Simulation summary

Crystal; Case; Functional; Remark; Result
amorphous HfO2 initially with 6.7 OH per nm², after 3.3 per nm² of the OH were replaced with Br; recoil ejection of Br from the surface, 1.19 nm² slab at 0 K, Br launched at 6.526 eV along the outward normal from 2.00 Å below the top atom, 2 bonds to substrate Hf, single run; r2SCAN molecular dynamics; a learned potential made the glass; "restoring force on Br at 13.3 fs 2.02 eV/Å; restoring force on Br at 26.8 fs 2.01 eV/Å; restoring force on Br at 43.3 fs 1.64 eV/Å; restoring force on Br at 59.8 fs 1.29 eV/Å; restoring force on Br at 79.3 fs 0.96 eV/Å; restoring force on Br at 100.3 fs 0.72 eV/Å"
Si0.5Ge0.5(100)-(2×1):H (one H per dimer atom); etch step (*Ge)2(*SiH)Ge• + CH3F(g) → (*Ge)2(*SiH)GeF + CH3(g) (the dangling bond taking F from CH3F), cell area 1.22 nm²; rev-vdW-DF2//r2SCAN+rVV10; "r2SCAN+rVV10 missed its lab check on barriers; one random arrangement of the alloy; semilocal DFT tends to lower or remove radicals' barriers"; "activation barrier relative to the adsorbed reactants 0.92 eV; saddle-point energy relative to the separated-reactant asymptote 0.70 eV; reverse barrier height measured from the adsorbed product state 0.65 eV; effective barrier (largest energy rise from an earlier to a later state along the pathway, including desorption) 0.92 eV"
MoF2* + H* → MoF* + HF* on Si-terminated Mo5Si3(110); -; harmonic transition-state theory on rev-vdW-DF2; "this method missed its lab check on barriers; the saddle is only one stage's, and another may be higher; DFT didn't follow the whole path"; "log10 of the forward rate constant in site⁻¹ s⁻¹ at 200 °C and unit coverages 1.3; log10 of the forward rate constant in site⁻¹ s⁻¹ at 300 °C and unit coverages 3.4; log10 of the forward rate constant in site⁻¹ s⁻¹ at 400 °C and unit coverages 4.9; log10(k_rev/s⁻¹) at 300 °C, per site at unit coverages 10.9"
H2PO4⁻ attack on cluster-modeled low-k organosilicate (Si(CH3)2(OH)-OSi(OH)3) in water with Si-O bond rupture; 3 additional explicit water molecules, 1 M etchant, associative mechanism; LC-ωPBE-D3(BJ)/SMD//B3LYP-D4; "this method missed its lab check; in ωB97M-V/SMD it lies below a neighboring minimum, so is no barrier from that side"; relative Gibbs energy of TS1 (Si-O bond forming and H transfer, 25 °C, separated reactants taken as zero) 80.4 kJ/mol
alpha-quartz silicon dioxide; defect pair of a phosphorus dopant on a silicon site and interstitial oxygen (P_Si–O_i), net magnetization 0 μB (q = +1), 1 μB (q = 0), metastable geometry for q = 0; DFT (r2SCAN); "one vibration describes it poorly; such values missed their lab check"; "1D effective phonon energy ħΩ, charge +1, +1/0 CCD 46 meV; 1D effective phonon energy ħΩ, charge 0, +1/0 CCD 39 meV"
hydroxylated α-Al2O3(0001), with 15.3 bridging OH per nm²; "reaction O-H* + O-Si(SiCl3)Cl2* → (O)2Si(SiCl3)Cl* + HCl (later ligand exchange; following O-H* + Si2Cl6 → O-Si(SiCl3)Cl2* + HCl; the grafted Si is bonded to one O and two OH of the surface; SiCl3 = trichlorosilyl), 1.37 nm² cell"; rev-vdW-DF2//r2SCAN+rVV10; not checked against measurements; overall reaction energy to separated products, best site found 0.63 eV
NO adsorbed on Al/Cu-terminated η2-CuAl(001) (axes b < c < a); -; detailed balance with unit sticking on r2SCAN+rVV10//rev-vdW-DF2; the same calculation in rev-vdW-DF2 missed its lab check on binding energies; "desorption rate constant at 200 °C, log10(k/s⁻¹) -10.2; desorption rate constant at 300 °C, log10(k/s⁻¹) -5.5; desorption rate constant at 400 °C, log10(k/s⁻¹) -2.2"
Si(110) slab with H atoms on the remaining surface sites; band of the antisymmetric deformation of GeH3 bonded to Si (4 modes per cell) at the reacting site after the step Ge2H6(g) → GeH3* + GeH3* (at two top atoms that face each other across a trough (bare Si and bare Si)), 1.3 nm² surface cell; DFT (PBEsol); the product may have lower forms; intensity-weighted average harmonic wavenumber 832 1/cm
uncoated NiAl(110) substrate; ordered monolayer of the thiol C12H23F3S (R-SH → RS* + ½ H2, R = 12,12,12-trifluorododecyl), 3.46 × 10¹⁴ molecules/cm², 2 per cell; optB88-vdW on rev-vdW-DF2 geometries; "this kind of calculation missed its lab check; such changes were mostly too negative; noisy by about 0.05 eV"; work function change upon coating 0.38 eV
gallium(III) nitride; defect pair of a cadmium dopant on a gallium site and a fluorine dopant on a nitrogen site (CdGa–FN), Cs geometry, charge q = +1; PBEsol at r2SCAN's lattice; -; mean F–Ga distance (defect F to 3 Ga neighbours) 2.136 angstrom
amorphous Ga2O3; O atom (bonded to 3 Ga at 1.80 to 1.96 Å), defect-free, quenched sample 5; DFT (r2SCAN); "such values missed their lab check; a learned potential made the glass"; "¹⁷O NMR quadrupolar coupling parameter C_Q 5.49 MHz; quadrupolar asymmetry 0.47"
bare (110)-oriented tungsten surface; ordered monolayer of the phosphonic acid C11H26NO3P (R-PO(OH)2 → RPO3H* + ½ H2, R = 11-aminoundecyl), 3.54 × 10¹⁴ molecules/cm², 1 per cell; optB88-vdW on rev-vdW-DF2 geometries; "this kind of calculation missed its lab check; such changes were mostly too negative; noisy by about 0.05 eV"; work function change upon coating -2.62 eV
oxygen vacancy near the a-HfO2/a-Al2O3 interface; z = 0.9 Å into a-Al2O3 (z = 0 at interface 1), bonding neighbors: 2 Al, 1 Hf; DFT (r2SCAN); "one site in one model; a lower structure may be missing; the same calculation in HSE06 missed its lab check"; effective electron correlation energy, U_eff, of the defect in charge state +1 -0.43 eV
amorphous In-Ga-Zn oxide (In:Ga:Zn = 1:3:6); "O atom (neighbours Ga at 1.91 Å (which has 3 O), Zn at 1.93 Å (4 O), Zn at 2.00 Å (4 O), Zn at 2.00 Å (4 O); 3.81 Å from the defect) at an O vacancy holding one H (charge 0; as H on metal; the missing O was bonded to 1 In, 1 Ga and 1 Zn; nearest metals Ga at 2.1 Å, Zn at 2.2 Å, In at 2.2 Å, Zn at 3.3 Å and Zn at 3.5 Å)"; HSE06 on r2SCAN geometries; "a learned potential made the glass; it may ionize in a larger cell; this form is never the stable one in HSE06"; "l = 0 component of the spin population in the atom's PAW augmentation sphere 0.009 electrons; p contribution to the atom's net spin in its projector augmented-wave (PAW) sphere 0.045 electrons"
magnesia; defect pair of an aluminum dopant on a magnesium site and a nitrogen dopant on an oxygen site (AlMg–NO), energetically preferred configuration in each charge state; DFT (r2SCAN); not checked against measurements; "relaxation volume of the defect with charge 0 -0.9 Å3; (dE_f/dε_∥)_min over orientations, (001) biaxial strain, tension positive, q = 0 7 meV/%; maximum dE_f/dε over defect orientations for biaxial tensile strain in the (001) plane, charge state 0 17 meV/%; rate of change of the formation energy with uniaxial-stress tensile strain along [110], q = 0, lowest value over orientations 3 meV/%; strain derivative of the defect formation energy for uniaxial stress along [110] (tensile strain positive), charge state 0, maximum over defect orientations 8 meV/%"
AlN(10-10), with one OH on each top Al and one H on each top N; band of the symmetric Mo-O stretch of O bonded to Mo (one mode per cell) at the reacting site after the step O-H* + MoO2Cl2 → O-MoO2Cl* + HCl, 0.9 nm² cell; rev-vdW-DF2; the product may have lower forms; bond length averaged over the stretching bonds 1.702 angstrom
a 5-atom Cu cluster on bare InP(110); -; r2SCAN+rVV10; "this method missed its lab check; reactions weren't searched for, so a lower one may exist"; energy of the surface-bond-breaking configuration relative to the lowest-energy intact configuration -1.81 eV
GaAs (F-43m) with Hg on 6.25% of the Ga sites (1.4×10²¹ cm⁻³); periodic array of neutral dopants, at the undoped r2SCAN lattice, no spin-orbit coupling; DFT (r2SCAN); not checked against measurements; free-hole density normalized to the dopant density (p/N_dop) 1
Mn_4/RuAl(110) (clean surface); without surface reaction; r2SCAN+rVV10; "this method missed its lab check; a larger cell may hold a lower, longer shape; the program warned about an electronic state; the slab's magnetism may be an artefact"; energy of the heaped or upright form relative to the flat-lying form 1.86 eV
HF-induced Si–Si bond breaking in the water-solvated silicon model cluster SiH3-SiH3; 4 additional explicit water molecules, 1 M etchant, associative mechanism; B3LYP-D4/C-PCM; "this method missed its lab check; a structure keeps a stray imaginary mode"; free energy difference at 25 °C between the two points that fix the ωB97M-V barrier (upper minus lower) 118.3 kJ/mol
gaseous Fe(acac); name: (acetylacetonato)iron; CCSD(T)//ωB97X-D3(BJ); a ground state's spin is unsure; electron affinity E(optimized neutral) − E(optimized anion) 0.60 eV
aqueous-phase reaction H3PO4 + Y(OH)2(OHf(OH)3)(H2O) -> P(O)(OH)2(OHf(OH)3) + Y(OH)3(H2O); un-ionized molecules at 1 M in pure water, without explicit solvation; DLPNO-CCSD(T)/CBS//B3LYP-D4 plus ωB97M-V/SMD solvation; checked against only a few measurements; reaction free energy at 25 °C -8.5 kJ/mol
am-InGaZnO4 with a surface OH concentration of 6.9 per nm²; "N atom (in C12H33N4Zr; bonded to 2 C and Zr; one of 2 alike) of reacted Zr(NEtMe)4 (turned into C12H33N4Zr (with H from the slab, on Ga and O)), surface coverage 0.43 nm⁻²"; r2SCAN ΔSCF on r2SCAN+rVV10 geometries; "its lab check passed, but had no case like this; one small patch, and a learned potential made the glass; the surface is metastable, as it has a lower form; other products may be lower"; N 1s binding energy (referenced to the vacuum level of the adsorbate-free surface, calibrated to one measured line) 401.84 eV
CuCl(110) surface; reaction Cu* + Cl* + pyridine(g) → Cu vacancy + CuCl(py)(g) (py = pyridine) at a top Cu atom (originally bonded to 3 Cl), 1.60 nm² supercell; RPBE//r2SCAN+rVV10; "not checked against measurements; the whole slab distorted, so it may not be the real surface"; net reaction energy per atom removed -0.19 eV
Cl loss from adsorbed Al(CH3)2Cl to give Al(CH3)2* and Cl* on the Al/Ir termination of IrAl(110) after preadsorption of 2.9 PF3/nm²; supercell area of 1.02 nm²; rev-vdW-DF2; "this method missed its lab check on clean surfaces' barriers; no saddle was found on the path"; maximum energy along the proposed reaction path, relative to the gas-phase reactant -1.24 eV
reaction Mo(CH3C(CH2)(CH3)N)((CH3)3CN)* → Mo((CH3)3CN)* + CH3C(CH2)(CH3)N* on Mo/Si-terminated tetragonal MoSi2(110); -; RPBE//rev-vdW-DF2; this method puts whole depositions too far uphill; energy change of the surface reaction, each species adsorbed on its own 0.82 eV
vitreous La2Si2O7; one Ar atom, at one cell's bottleneck, in a ring of 2 La, 2 Si and 4 O atoms, centred 1.89 Å from the nearest atom of the undisturbed glass, closest contact Ar to O 2.49 Å; PBE0-D3(BJ) on r2SCAN+rVV10 geometries; "not checked against measurements; a learned potential made the glass; bonds of the glass change"; "bottleneck energy of the easiest permeation path through the glass, relative to the permeant in vacuum 2.86 eV; diffusion energy barrier ΔE_diff (top of the easiest pathway through the glass, with the lowest-energy site as zero) 2.32 eV"
amorphous Ga-Zn oxide (Ga:Zn = 1:1); "O atom (bonded to 2 Ga and 2 Zn; to 2 Ga and 1 Zn without the defect; 3.93 Å from the defect) at interstitial H (charge +1; as a hydroxyl; nearest metals Ga at 2.4 Å, Ga at 2.4 Å, Zn at 2.5 Å, Zn at 2.6 Å and Zn at 2.9 Å)"; DFT (r2SCAN); "not checked against measurements; a learned potential made the glass; without the cell's charged background, about 0.2 eV higher per unit of positive charge; with the core hole its sign may differ"; "initial-state O 1s core-level binding energy shift relative to the O average in the defect-free film 0.86 eV; initial-state O 1s core-level binding energy shift relative to the same atom in the defect-free structure 0.61 eV"
short-circuited Ir(111)/Pca2_1-Hf0.5Zr0.5O2(001)/Ir(111) heterostructure; tFE = 8 cation layers, ordered alloy, Ir (FCC) strained to match the FE, single domain, abrupt metal/FE interfaces, P = 0 for cubic fluorite; PBEsol with a finer k-mesh on r2SCAN+rVV10 geometries; "the same calculation in HSE06 missed its lab check; the electrode is strained by up to 6.7%"; hole barrier height for polarization directed toward the interface 1.24 eV
Ti-site-substituted BaTiO3 in the perovskite structure (1 Ce per 8 f.u.); unstressed R3m structure, pseudo-cubic axes ordered a ≤ b ≤ c; PBEsol on r2SCAN+rVV10 geometries; this method missed its lab check; "high-frequency dielectric constant along a 5.58; b-axis optical permittivity 5.58; ε∞ (E ∥ c) 5.58"
amorphous oxide of In and Ga in the atomic ratio 2:1; "O atom (bonded to 3 In and 1 Ga; 3.71 Å from the defect) at an O vacancy holding one H (charge -1; as H on metal; the missing O was bonded to 2 In and 1 Ga; nearest metals In at 1.6 Å, Ga at 1.8 Å, In at 2.2 Å, In at 3.5 Å and In at 3.5 Å)"; LAK on r2SCAN geometries; "such values missed their lab check; a learned potential made the glass; it may ionize in a larger cell; metals trap two of the electrons, and in HSE06 such forms are almost never as stable as charge +1"; ¹⁷O NMR quadrupolar coupling parameter C_Q 1.80 MHz
amorphous-phase In2O3; "In atom (bonded to 6 O; 2.64 Å from the defect) at interstitial H (charge -1; as a hydroxyl; nearest metals In at 2.5 Å, In at 2.6 Å, In at 2.6 Å, In at 2.7 Å and In at 3.0 Å)"; DFT (r2SCAN); "not checked against measurements; a learned potential made the glass; it may ionize in a larger cell; metals trap two of the electrons, and in HSE06 such forms are almost never as stable as charge +1; includes a lasting rearrangement of the glass; without the cell's charged background, about 0.2 eV higher per unit of positive charge; with the core hole its sign may differ"; "initial-state In 1s core-level binding energy shift relative to the In average in the defect-free film 0.06 eV; initial-state In 1s core-level binding energy shift relative to the same atom in the defect-free structure 0.28 eV"